Simulation summary

Sn2AuCu2Ag [Cmcm, orthorhombic] by DFT-PBEsol => average volume per atom 17.8 Å³/atom
GaTi4C2S [P-6m2, hexagonal] by DFT-PBEsol => average volume per atom 12.7 Å³/atom